SiCoGe in No. 62, +2% uniaxial strain along [010] / DFT-PBEsol / DOS near EF (about ±0.4 eV): 0.603 states/eV per atom / strain energy: 2.885 meV/atom / uniaxial stress σ (positive in tension): 3.356 GPa
ordered Sc₂S₀.₅Se₂.₅ in No. 12, +2.4% uniaxial strain along [100], other dimensions held / DFT-r2SCAN / DOS near EF (about ±0.2 eV): 0.053 states/eV per atom / strain energy: 4.309 meV/atom / uniaxial stress σ (positive in tension): 2.471 GPa